Calculated properties

MgPd3P(010) surface in P2_1/m, 3.9 Å thick film | PBEsol | D(E) averaged from about 0.2 eV below to about 0.2 eV above EF 0.422 states/eV per atom
LaCuIrGe2(100) surface in I-4m2, 4.2 Å thick film | r2SCAN+SOC | D(E) averaged from about 0.2 eV below to about 0.2 eV above EF 0.649 states/eV per atom
Zr3Ta2C5, (100) thin film, ≈14-Å-thick layer, film plane {211} in the underlying cubic frame, outermost Ta exchanged for Cr | HSE06 | D(E) averaged from about 0.2 eV below to about 0.2 eV above EF 0.202 states/eV per atom | spin polarisation in the vicinity of the Fermi level 22.60 % | largest on-site spin moment 2.328 μB
Pd8SbSe2(100) surface in C2/m, 20.9 Å thick film | r2SCAN | D(E) averaged from about 0.2 eV below to about 0.2 eV above EF 0.444 states/eV per atom
Zr3PtN(110) surface in Cmcm, 9.6 Å thick film | r2SCAN | D(E) averaged from about 0.2 eV below to about 0.2 eV above EF 0.660 states/eV per atom
Nb2WTiO8(100) surface in Cmmm, 3.4 Å thick film | PBEsol (remark: doubtful) | D(E) averaged from about 0.2 eV below to about 0.2 eV above EF 0.639 states/eV per atom
In3Te in P4/mmm | HSE06 (remark: doubtful) | D(E) averaged from about 0.2 eV below to about 0.2 eV above EF 0.231 states/eV per atom
Pd4As(001) surface in P-42_1c, 5.7 Å thick film | r2SCAN | D(E) averaged from about 0.2 eV below to about 0.2 eV above EF 0.542 states/eV per atom